| formula | symmetry | case | theory | remark | result |
|---|---|---|---|---|---|
| zircon-type VYO₄ | - | rhodium atom occupying an yttrium lattice site, 1 in 6 | LDA | - | net spin moment of the cell 4 μB; largest spin moment on one atom 2.608 μB |
| rutile VO₂ | - | titanium atom occupying a vanadium lattice site, 1 in 8 | GGA-PBEsol | - | density of states within about 0.4 eV of the Fermi level 0.499 states/eV per atom; spin polarisation near the Fermi level 71.89 %; net spin moment of the cell 6.982 μB; largest spin moment on one atom 0.917 μB |
| ZnAs₂ | P4₃2₁2 | aluminum atom occupying a zinc lattice site, 1 in 16 | r²SCAN | - | substitution energy 0.44 eV |
| PdAl3 | Pnma | (100) surface, 16.8 Å film | LDA | doubtful: it includes the strain energy of another functional's geometry | surface energy 1.74 J/m2 |
| AlZn₅Cu₆(010) surface | Cmmm | 12.6 Å film | GGA-PBEsol | - | surface energy 1.41 J/m2 |
| zinc-blende AlN | - | cobalt atom occupying an aluminum lattice site, 12.5% Co | r²SCAN | - | net spin moment of the cell 4 μB; largest spin moment on one atom 2.719 μB |
| RuY₇I₁₂ | R-3 | lutetium atom occupying an yttrium lattice site (6-fold site), 1 in 14 | HSE12s | - | net spin moment of the cell 2 μB; largest spin moment on one atom 0.139 μB |
| HfPt2 | I4/mmm | (001) surface, 13.0 Å film | r²SCAN | - | density of states within about 0.2 eV of the Fermi level 0.517 states/eV per atom |
| ULiN₂(001) surface | I4₁/amd | 11.0 Å film | PBEsol+D3(BJ) | - | density of states within about 0.2 eV of the Fermi level 0.997 states/eV per atom; spin polarisation near the Fermi level 96.43 %; largest spin moment on one atom 0.870 μB |
| Cd₃Se₂S | F222 | - | GGA-PBEsol | doubtful: it relaxed to a cell whose proportions differ from the given one's by over 8% | volume 27.1 Å³/atom |
| Zr2TiSi2 | P4/mbm | - | PET-OMAD-S (machine-learned potential) | - | shear modulus (Hill average) 71.00 GPa; Young's modulus (Hill average) 180.0 GPa; elastic constant C11 209.5 GPa; elastic constant C12 90.44 GPa; elastic constant C13 97.59 GPa; elastic constant C33 175.2 GPa |
| In₃Au₂CoNi₄ | Pm | - | MACE-MPA-0 (machine-learned potential) | - | elastic Debye temperature 203.1 K |
| In2STe2 | Imm2 | (100) surface, 8.7 Å film | HSE12 | - | ionization energy 6.27 eV |
| Ni₂PtCo | P4mm | iridium atom occupying a platinum lattice site, 1 in 8 | r²SCAN | - | lattice constant a 2.614 Å; lattice constant c 6.995 Å; mean distance from the doped site to its 12 nearest neighbours 2.604 Å; change in volume per atom -0.216 % |
| Au₂PdHf(001) surface | Pmmn | 10.0 Å film | GGA-PBEsol | - | work function 4.68 eV |
| TiCl₂ | - | zirconium atom occupying a titanium lattice site in a sheet, 1 in 12 | r²SCAN | - | lattice constant a 3.279 Å; height between the outermost atoms 3.257 Å; mean distance from the doped site to its 6 nearest neighbours 2.549 Å; change in area per atom 0.841 % |